DFT results

Formula, System, Theory, Remark, "Lowest unoccupied level of the slab (after the step, with any gaseous product gone, relative to vacuum) [eV]"
"Si(100)-(2×1), with one H on each dimer atom", "reaction Si-H* + PO(OMe)3 → Si-PO(OMe)2* + MeOH (ligand exchange on a hydrogen-ended surface), 1.18 nm² cell", r²SCAN+rVV10, "its k-points omit Γ, so the gap may be too wide", -3.23
Ge(111) surface with each topmost Ge atom bonded to one H atom, "etch step (*Ge)SiBr3 + HF(g) → *GeH + SiBr3F(g) (HF breaking the last Si-Ge back bond), 1.25 nm² supercell", HSE06-D3(BJ)//r²SCAN+rVV10, "its k-points omit Γ, so the gap may be too wide", -3.06